Computed values

Within RPBE on r2SCAN+rVV10 geometries, an MFM capacitor at V = 0 (film: Pca21 ZrO$_{2}$ (001), both electrodes: Mo (110)) (N = 8 cation planes, bcc Mo electrodes strained to the film lattice, abrupt monodomain model, P from the cubic (Fm-3m) fluorite reference, top interface modified by −1/2 O and +1/2 F per outermost cation, P toward the top interface) (remark: not checked against measurements) is found to have a top-interface n-type SBH change from its stoichiometric value of 0.22 eV.
a shorted capacitor of polar (Pca21) HfO2 (001) between W(110) electrodes (8 cation planes thick, bcc W strained to fit the film, abrupt single-domain model, polarization counted from cubic fluorite, with 1/2 O added and 1/2 H added for each outermost cation at its top interface, polarized away from the top interface) was studied in TASK on r2SCAN+rVV10 geometries (remark: not checked against measurements), where its top-interface n-type SBH change from its stoichiometric value equals 0.24 eV.
a shorted capacitor of polar (Pca21) Hf0.5Zr0.5O2 (001) between O-ended RuO2(100) electrodes (8 cation planes thick, ordered alloy, rutile RuO2 strained to fit the film, abrupt single-domain model, polarization counted from cubic fluorite, with 1 O added for each outermost cation at its top interface, polarized away from the top interface) was studied in RPBE on r2SCAN+rVV10 geometries (remark: not checked against measurements; sensitive to spin; sensitive to spin in the reference capacitor; the reference film became distorted at an interface), where its top-interface n-type SBH change from its stoichiometric value equals 0.19 eV.
Within TASK on r2SCAN+rVV10 geometries, a shorted capacitor of polar (Pca21) Hf0.5Zr0.5O2 (001) between Mo(110) electrodes (8 cation planes thick, ordered alloy, bcc Mo strained to fit the film, abrupt single-domain model, polarization counted from cubic fluorite, with 1/6 O removed for each outermost cation at its top interface, polarized toward the top interface) (remark: not checked against measurements) is found to have a top-interface n-type SBH change from its stoichiometric value of 0.14 eV.
(001)-oriented polar orthorhombic Hf$_{0.5}$Zr$_{0.5}$O$_{2}$ (space group Pca2_1) between short-circuited oxygen-terminated IrO$_{2}$(100) electrodes (8 cation planes thick, ordered alloy, rutile IrO2 strained to fit the film, abrupt single-domain model, polarization counted from cubic fluorite, with 1/2 N added for each outermost cation at its top interface, polarized toward the top interface) was studied in r2SCAN+rVV10 (remark: not checked against measurements; the reference film became distorted at an interface), where its top-interface n-type SBH change from its stoichiometric value equals 0.93 eV.
a shorted capacitor of polar (Pca21) Hf0.5Zr0.5O2 (111) between Ir(111) electrodes (6 cation planes thick, ordered alloy, fcc Ir strained to fit the film, abrupt single-domain model, polarization counted from cubic fluorite, with 1/2 H added for each outermost cation at its top interface, polarized away from the top interface) was studied in r2SCAN+rVV10 (remark: not checked against measurements), where its top-interface n-type SBH change from its stoichiometric value equals 0.07 eV.
a shorted MIM capacitor with a wurtzite Al$_{0.67}$Sc$_{0.33}$N(0001) dielectric and Mo(110) electrodes (8 cation planes thick, ordered alloy with zigzag chains of the rarer cation, bcc Mo strained to fit the film, single domain, with 1/3 O added for each outermost cation at its top interface, polarized away from the top interface) was studied in r2SCAN+rVV10 (remark: not checked against measurements; an interface reacted), where its top-interface n-type SBH change from its stoichiometric value equals 0.35 eV.
Within r2SCAN+rVV10, the short-circuited TiN(111)/wz-AlN(0001)/TiN(111) heterostructure with each electrode terminated by its Ti plane (8 cation planes thick, rock-salt TiN strained to fit the film, abrupt single-domain model, with 1/3 N removed for each outermost cation at its top interface, polarized toward the top interface) (remark: not checked against measurements; sensitive to spin; sensitive to spin in the reference capacitor) is found to have a top-interface n-type SBH change from its stoichiometric value of -0.59 eV.
Within r2SCAN+rVV10, the short-circuited Pt/o-Hf$_{0.5}$Zr$_{0.5}$O$_{2}$/Pt heterostructure (polar Pca2_1 phase, all layers (111)-oriented) (6 cation planes thick, ordered alloy, fcc Pt strained to fit the film, abrupt single-domain model, polarization counted from cubic fluorite, with 1/2 N added for each outermost cation at its top interface, polarized away from the top interface) (remark: not checked against measurements; an electrode reconstructed; an electrode reconstructed in the reference capacitor) is found to have a top-interface n-type SBH change from its stoichiometric value of 0.45 eV.
Within r2SCAN+rVV10, the short-circuited Rh/o-Hf$_{0.5}$Zr$_{0.5}$O$_{2}$/Rh heterostructure (polar Pca2_1 phase, all layers (111)-oriented) (6 cation planes thick, ordered alloy, fcc Rh strained to fit the film, abrupt single-domain model, polarization counted from cubic fluorite, with 1/2 H added for each outermost cation at its top interface, polarized away from the top interface) (remark: not checked against measurements) is found to have a top-interface n-type SBH change from its stoichiometric value of 0.11 eV.
Within RPBE on r2SCAN+rVV10 geometries, an MFM capacitor at V = 0 (film: Pca21 Hf$_{0.5}$Zr$_{0.5}$O$_{2}$ (001), both electrodes: W (110)) (8 cation layers thick, ordered alloy, bcc W strained to match the film, abrupt single-domain model, polarization referenced to cubic fluorite, top interface with all outermost cations replaced by Sc and 1/2 O removed per outermost cation, polarization pointing away from that interface) (remark: not checked against measurements) is found to have a top-interface n-type SBH change from its stoichiometric value of 0.80 eV.
Within RPBE on r2SCAN+rVV10 geometries, a Pca2_1 Hf$_{0.5}$Zr$_{0.5}$O$_{2}$(001) ferroelectric capacitor with Si-terminated CoSi$_{2}$(001) electrodes under short-circuit boundary conditions (8 cation planes thick, ordered alloy, fluorite-type CoSi2 strained to fit the film, abrupt single-domain model, polarization counted from cubic fluorite, with 1/2 O added for each outermost cation at its top interface, polarized away from the top interface) (remark: not checked against measurements; the electrode is strained by up to 5.1%) is found to have a top-interface n-type SBH change from its stoichiometric value of 0.92 eV.
a shorted Hf$_{0.5}$Zr$_{0.5}$O$_{2}$ FeCAP (Pca21 phase, (001) orientation) with RuAl(110) on both sides (8 cation layers, ordered alloy, CsCl-structure RuAl lattice-matched to the film, abrupt monodomain, P measured from cubic fluorite, top interface with an extra 1/2 H per outermost cation, polarization directed away from the top interface) was studied in LDA on r2SCAN+rVV10 geometries (remark: not checked against measurements), where its top-interface n-type SBH change from its stoichiometric value equals -0.11 eV.
Within LDA on r2SCAN+rVV10 geometries, (001)-oriented polar orthorhombic Hf$_{0.5}$Zr$_{0.5}$O$_{2}$ (space group Pca2_1) between short-circuited titanium-terminated TiN(111) electrodes (8 cation planes thick, ordered alloy, rock-salt TiN strained to fit the film, abrupt single-domain model, polarization counted from cubic fluorite, with Hf in place of all the outermost cations at its top interface, polarized away from the top interface) (remark: not checked against measurements; the film became distorted at an interface; the reference film became distorted at an interface) is found to have a top-interface n-type SBH change from its stoichiometric value of -0.08 eV.
a shorted capacitor of tetragonal (P4mm) PbTiO3 (001) between Pt(001) electrodes (17 cation planes thick, ending in PbO, fcc Pt strained to fit the film, abrupt single-domain model, with Ba in place of all the outermost cations at its top interface, polarized toward the top interface) was studied in RPBE on r2SCAN+rVV10 geometries (remark: not checked against measurements; carriers spilled into the film in r2SCAN+rVV10, so barriers and fields reflect a pinned band edge, not the interface), where its top-interface n-type SBH change from its stoichiometric value equals -0.87 eV.
a shorted MIM capacitor with a wurtzite AlN(0001) dielectric and Pt(111) electrodes (8 cation planes thick, fcc Pt strained to fit the film, abrupt single-domain model, with 2/3 N added for each outermost cation at its top interface, polarized toward the top interface) was studied in TASK on r2SCAN+rVV10 geometries (remark: not checked against measurements; an electrode reconstructed; an electrode reconstructed in the reference capacitor), where its top-interface n-type SBH change from its stoichiometric value equals -0.25 eV.